Formula, Case, Functional, Remark, Result
amorphous In-Ga-Zn-O (In:Ga:Zn = 1:1:4), "Zn atom (bonded to 4 O; 3.29 Å from the defect) at interstitial H (charge -1; as a hydroxyl; nearest metals Zn at 2.5 Å, Zn at 2.5 Å, Zn at 2.5 Å, Zn at 2.8 Å and Ga at 3.2 Å)", r2SCAN, "such values missed their lab check; a learned potential made the glass; it may ionize in a larger cell; metals trap two of the electrons, and in HSE06 such forms are almost never as stable as charge +1", ⁶⁷Zn C_Q 18.5 MHz; EFG asymmetry parameter η 0.55
amorphous Ga-Zn-O with Ga:Zn = 1:5, "Zn atom (bonded to 4 O; 4.00 Å from the defect) at an O vacancy holding two H (charge +2; as one H on metal and a hydroxyl; the missing O was bonded to 4 Zn; nearest metals Zn at 1.9 Å, Zn at 2.0 Å, Zn at 2.4 Å, Zn at 2.7 Å and Zn at 3.5 Å)", r2SCAN, such values missed their lab check; a learned potential made the glass, ⁶⁷Zn C_Q -21.1 MHz; EFG asymmetry parameter η 0.72
amorphous Ga-Zn-O with Ga:Zn = 1:1, "Zn atom (with a share of the trapped electrons; neighbours O at 1.92, 2.06 and 2.10 Å; nearest metal Zn at 2.40 Å; 2.42 Å from the defect) at an O vacancy holding one H (charge -1; as H on metal; the missing O was bonded to 2 Ga and 2 Zn; nearest metals Ga at 1.7 Å, Zn at 2.1 Å, Ga at 2.3 Å, Zn at 2.4 Å and Zn at 2.8 Å)", r2SCAN, such values missed their lab check; a learned potential made the glass; it may ionize in a larger cell; metals trap two of the electrons, ⁶⁷Zn C_Q -20.8 MHz; EFG asymmetry parameter η 0.31
amorphous In-Zn-O with In:Zn = 1:5, "Zn atom (bonded to 4 O; 2.94 Å from the defect) at interstitial H (charge +1; as a hydroxyl; nearest metals Zn at 2.3 Å, Zn at 2.4 Å, Zn at 2.6 Å, Zn at 2.7 Å and Zn at 2.8 Å)", LAK on r2SCAN geometries, such values missed their lab check; a learned potential made the glass; includes a lasting rearrangement of the glass, ⁶⁷Zn C_Q 30.6 MHz
amorphous In-Zn-O with In:Zn = 2:1, "Zn atom (bonded to 4 O; 2.48 Å from the defect) at interstitial H (charge +1; as a hydroxyl; nearest metals Zn at 2.5 Å, In at 2.6 Å, In at 2.6 Å, Zn at 2.7 Å and In at 2.8 Å)", LAK on r2SCAN geometries, such values missed their lab check; a learned potential made the glass, ⁶⁷Zn C_Q 23.7 MHz
amorphous In-Ga-Zn-O (In:Ga:Zn = 1:1:2), "Zn atom (bonded to 4 O; 2.67 Å from the defect) at interstitial H (charge -1; as H on metal; nearest metals Zn at 1.8 Å, Zn at 1.8 Å, Zn at 2.5 Å, Zn at 2.7 Å and In at 3.0 Å)", HSE06 on r2SCAN geometries, such values missed their lab check; a learned potential made the glass; usually not the lowest form at this charge, ⁶⁷Zn C_Q -21.2 MHz
amorphous In-Ga-Zn-O (In:Ga:Zn = 3:1:1), "Zn atom (bonded to 4 O; 2.42 Å from the defect) at an O vacancy with one H 2.7 Å away (charge -1; as H on metal; the missing O was bonded to 4 In; the metals nearest to the vacant site are In at 1.9 Å, In at 2.3 Å, In at 2.6 Å, In at 2.7 Å and In at 2.8 Å)", LAK on r2SCAN geometries, "such values missed their lab check; a learned potential made the glass; it may ionize in a larger cell; metals trap two of the electrons, and in HSE06 such forms are almost never as stable as charge +1", ⁶⁷Zn C_Q -17.8 MHz
amorphous Ga-Zn-O with Ga:Zn = 5:1, "Zn atom (bonded to 5 O; to 4 O without the defect; 3.38 Å from the defect) at an O vacancy (charge +2; the missing O was bonded to 2 Ga and 1 Zn; nearest metals Zn at 2.2 Å, Ga at 2.4 Å, Ga at 2.9 Å, Zn at 3.3 Å and Ga at 3.3 Å)", r2SCAN, such values missed their lab check; a learned potential made the glass; includes a lasting rearrangement of the glass, ⁶⁷Zn C_Q 16.6 MHz; EFG asymmetry parameter η 0.12
non-crystalline InGaZnO4, "Zn atom (bonded to 4 O; to 5 O without the defect; 2.41 Å from the defect) at an O vacancy with one H 2.3 Å away (charge +1; as H on metal; the missing O was bonded to 1 In, 1 Ga and 2 Zn; the metals nearest to the vacant site are Ga at 2.0 Å, Zn at 2.2 Å, Zn at 2.4 Å, In at 3.0 Å and Ga at 3.1 Å)", LAK on r2SCAN geometries, such values missed their lab check; a learned potential made the glass, ⁶⁷Zn C_Q 28.5 MHz
amorphous Ga-Zn-O with Ga:Zn = 1:2, "Zn atom (bonded to 5 O; 3.77 Å from the defect) at interstitial H (charge -1; as H on metal; nearest metals Zn at 1.6 Å, Zn at 1.7 Å, Zn at 2.0 Å, Zn at 2.7 Å and Zn at 3.4 Å)", r2SCAN, such values missed their lab check; a learned potential made the glass; usually not the lowest form at this charge, ⁶⁷Zn C_Q 7.5 MHz; EFG asymmetry parameter η 0.59
amorphous In-Ga-Zn-O (In:Ga:Zn = 5:1:6), "Zn atom (bonded to 4 O; 3.65 Å from the defect) at an O vacancy holding one H (charge -1; as H on metal; the missing O was bonded to 2 In and 1 Ga; nearest metals Ga at 1.6 Å, In at 1.7 Å, In at 2.4 Å, Zn at 3.3 Å and Zn at 3.7 Å)", LAK on r2SCAN geometries, "such values missed their lab check; a learned potential made the glass; it may ionize in a larger cell; metals trap two of the electrons, and in HSE06 such forms are almost never as stable as charge +1", ⁶⁷Zn C_Q 18.7 MHz
amorphous In-Ga-Zn-O (In:Ga:Zn = 5:1:3), "Zn atom (bonded to 4 O; to 5 O without the defect; 2.36 Å from the defect) at an O vacancy holding one H (charge +1; as H on metal; the missing O was bonded to 2 In and 2 Zn; nearest metals In at 1.9 Å, Zn at 2.0 Å, Zn at 2.4 Å, In at 2.6 Å and Ga at 3.5 Å)", LAK on r2SCAN geometries, such values missed their lab check; a learned potential made the glass, ⁶⁷Zn C_Q -19.1 MHz
amorphous In-Ga-Zn-O (In:Ga:Zn = 2:1:2), "Zn atom (bonded to 4 O; 2.95 Å from the defect) at interstitial H (charge +1; as a hydroxyl; nearest metals Ga at 2.4 Å, Zn at 2.4 Å, Ga at 2.9 Å, Zn at 3.0 Å and In at 3.3 Å)", HSE06 on r2SCAN geometries, such values missed their lab check; a learned potential made the glass, ⁶⁷Zn C_Q 22.5 MHz
amorphous In-Ga-Zn-O (In:Ga:Zn = 2:1:3), "Zn atom (bonded to 5 O at 1.91 to 2.39 Å), defect-free, quenched sample 7", LAK on r2SCAN geometries, such values missed their lab check; a learned potential made the glass, ⁶⁷Zn C_Q -19.8 MHz
amorphous In-Zn oxide (In:Zn = 1:1), "Zn atom (bonded to 4 O; 2.76 Å from the defect) at interstitial H (charge -1; as H on metal; nearest metals Zn at 1.7 Å, Zn at 1.8 Å, Zn at 2.8 Å, Zn at 3.1 Å and In at 3.5 Å)", r2SCAN, such values missed their lab check; a learned potential made the glass; usually not the lowest form at this charge, ⁶⁷Zn C_Q -21.6 MHz; EFG asymmetry parameter η 0.32
amorphous In-Ga-Zn-O (In:Ga:Zn = 1:3:6), "Zn atom (bonded to 4 O; 2.21 Å from the defect) at an O vacancy (charge +2; the missing O was bonded to 1 In and 3 Zn; nearest metals Zn at 2.2 Å, Zn at 2.2 Å, Zn at 2.3 Å, In at 2.4 Å and Zn at 3.0 Å)", r2SCAN, such values missed their lab check; a learned potential made the glass; includes a lasting rearrangement of the glass, ⁶⁷Zn C_Q 26.2 MHz; EFG asymmetry parameter η 0.85
amorphous In-Zn oxide (In:Zn = 1:2), "Zn atom (bonded to 4 O; 3.24 Å from the defect) at an O vacancy holding two H (charge 0; as two H on metals; the missing O was bonded to 2 In and 2 Zn; nearest metals Zn at 1.9 Å, In at 2.4 Å, Zn at 2.6 Å, In at 2.8 Å and Zn at 3.0 Å)", HSE06 on r2SCAN geometries, such values missed their lab check; a learned potential made the glass, ⁶⁷Zn C_Q 23.9 MHz
amorphous In-Ga-Zn-O (In:Ga:Zn = 3:1:2), "Zn atom (bonded to 5 O; 2.78 Å from the defect) at interstitial H (charge +1; as a hydroxyl; nearest metals In at 2.5 Å, Ga at 2.5 Å, In at 2.6 Å, In at 2.7 Å and Zn at 2.8 Å)", HSE06 on r2SCAN geometries, such values missed their lab check; a learned potential made the glass, ⁶⁷Zn C_Q 25.9 MHz
amorphous In-Zn oxide (In:Zn = 1:3), "Zn atom (bonded to 4 O; 3.36 Å from the defect) at interstitial H (charge -1; as H on metal; nearest metals In at 1.8 Å, Zn at 2.5 Å, Zn at 2.6 Å, Zn at 2.7 Å and Zn at 3.2 Å)", HSE06 on r2SCAN geometries, such values missed their lab check; a learned potential made the glass; usually not the lowest form at this charge, ⁶⁷Zn C_Q -16.5 MHz
amorphous In-Ga-Zn-O (In:Ga:Zn = 3:2:1), "Zn atom (bonded to 3 O; to 4 O without the defect; 1.86 Å from the defect) at an O vacancy (charge 0; the missing O was bonded to 1 In, 1 Ga and 2 Zn; nearest metals In at 1.7 Å, Zn at 1.9 Å, Zn at 2.2 Å, Ga at 2.6 Å and In at 3.6 Å)", HSE06 on r2SCAN geometries, such values missed their lab check; a learned potential made the glass; includes a lasting rearrangement of the glass, ⁶⁷Zn C_Q 19.7 MHz
amorphous Ga-Zn-O with Ga:Zn = 2:1, "Zn atom (bonded to 4 O; 2.52 Å from the defect) at interstitial H (charge -1; as a hydroxyl; nearest metals Ga at 2.3 Å, Zn at 2.5 Å, Ga at 2.7 Å, Zn at 2.8 Å and Ga at 2.9 Å)", HSE06 on r2SCAN geometries, "such values missed their lab check; a learned potential made the glass; metals trap two of the electrons; the sign means little, as η is near 1", ⁶⁷Zn C_Q -23.5 MHz
amorphous In-Ga-Zn-O (In:Ga:Zn = 1:4:1), "Zn atom (bonded to 4 O; 3.86 Å from the defect) at an O vacancy (charge +2; the missing O was bonded to 1 In, 1 Ga and 1 Zn; nearest metals Ga at 2.4 Å, Zn at 2.6 Å, In at 2.6 Å, Ga at 2.8 Å and Ga at 2.9 Å)", LAK on r2SCAN geometries, such values missed their lab check; a learned potential made the glass, ⁶⁷Zn C_Q 43.2 MHz
amorphous In-Ga-Zn-O (In:Ga:Zn = 2:1:1), "Zn atom (bonded to 4 O; 3.47 Å from the defect) at an O vacancy holding one H (charge -1; as H on metal; the missing O was bonded to 1 In, 1 Ga and 1 Zn; nearest metals Ga at 1.5 Å, In at 1.9 Å, Zn at 2.4 Å, Ga at 3.4 Å and Ga at 3.6 Å)", HSE06 on r2SCAN geometries, "such values missed their lab check; a learned potential made the glass; it may ionize in a larger cell; metals trap two of the electrons, and in HSE06 such forms are almost never as stable as charge +1", ⁶⁷Zn C_Q -32.9 MHz
amorphous In-Ga-Zn-O (In:Ga:Zn = 4:2:3), "Zn atom (bonded to 4 O; 3.84 Å from the defect) at an O vacancy holding one H (charge -1; as H on metal; the missing O was bonded to 1 In, 1 Ga and 1 Zn; nearest metals Ga at 1.8 Å, Zn at 2.5 Å, In at 2.6 Å, Zn at 3.0 Å and In at 3.5 Å)", HSE06 on r2SCAN geometries, "such values missed their lab check; a learned potential made the glass; it may ionize in a larger cell; metals trap two of the electrons, and in HSE06 such forms are almost never as stable as charge +1", ⁶⁷Zn C_Q 20.8 MHz